Compound & Space group & Theory & Calculated band gap [eV] & observed \\
\hline
tetragonal AgTe$_2$Tl & I$\bar{4}$m2, tetragonal & optB88-vdW & 0.0 & AgTe2Tl (phase not stated): band gap 0.6 eV \\